Computed values

[hybrid DFT (HSE06)] Li5AuO4 [C2/m], P substituting for O, 1 in 16: substitution energy = 5.20 eV
[DFT-PBEsol] YCo4Sn6 [I-42m, #121]: density of states within about 0.4 eV of the Fermi level = 0.588 states/eV per atom, shear modulus (Hill average) = 58.99 GPa, Young's modulus (Hill average) = 151.4 GPa, elastic constant C11 = 207.9 GPa, elastic constant C12 = 50.11 GPa, elastic constant C13 = 80.23 GPa
[MACE-MPA-0 (machine-learned potential)] Sc6N5 [C2/m, #12]: formation energy = -1.81 eV/atom
[DFT-PBEsol] Zr2N2Te [P-3m1, #164], tantalum at the zirconium position (Ta(Zr)), on 1 of 12 sublattice sites: density of states within about 0.4 eV of the Fermi level = 0.152 states/eV per atom
[r²SCAN+rVV10] SnGeSeTe [Pm, #6]: mean spacing of the layers = 11.54 Å
[MVS] Nb2V3Mo2 [R-3m, #166]: density of states within about 0.2 eV of the Fermi level = 1.155 states/eV per atom
[DFT (r2SCAN)] Ni2CuAl [I4/mmm, #139]: density of states within about 0.4 eV of the Fermi level = 0.373 states/eV per atom
[DFT (r2SCAN)] fluorite-type cobalt disilicide [Fm-3m, #225], magnesium at the silicon position (Mg(Si)), on 1 of 16 sublattice sites: density of states within about 0.4 eV of the Fermi level = 0.407 states/eV per atom
[hybrid DFT (HSE06)] MgSc2Zn [P4/mmm, #123], neutral zinc on the scandium site (Zn(Sc)), 32-atom supercell: density of states within about 0.4 eV of the Fermi level = 0.633 states/eV per atom
[HSEsol] Mo3Al8(100) surface [C2/m, #12], 13.5 Å thick film: density of states within about 0.2 eV of the Fermi level = 0.259 states/eV per atom
[DFT (LDA)] NaNiAsO4 [P-1, #2], neutral missing oxygen atom (v(O)) (3-fold site), 42-atom supercell: net spin moment of the cell = 12 μB, largest spin moment on one atom = 1.546 μB
[DFT-PBEsol] LaAg6Al2 [P4/mmm], neutral Ag vacancy (14-fold site), 36-atom cell: density of states within about 0.4 eV of the Fermi level = 0.460 states/eV per atom
[PET-OMat-S (machine-learned potential)] Y3SeS2 [P-3m1, #164], scandium at the yttrium position (Sc(Y)) (next to 6 S), on 1 of 12 sublattice sites: substitution energy = 0.49 eV
[DFT-PBEsol] Co3PdNi3 [I4mm, #107]: calculated band gap = 0.00 eV
[SevenNet-l3i5 (machine-learned potential)] EuCo2Si2 [I4/mmm, #139]: shear modulus (Hill average) = 58.64 GPa, Young's modulus (Hill average) = 151.0 GPa, elastic constant C11 = 203.1 GPa, elastic constant C12 = 78.14 GPa, elastic constant C13 = 88.04 GPa, elastic constant C33 = 157.1 GPa
[hybrid DFT (HSE06)] LaY4 [R-3m, #166] (remark: doubtful: it includes the strain energy of another functional's geometry): formation energy = 0.05 eV/atom